{"formula": "Cu3Bi3Sn2", "sg": "#99", "xc": "r²SCAN", "D(E) averaged from about 0.2 eV below to about 0.2 eV above EF [states/eV per atom]": 0.457}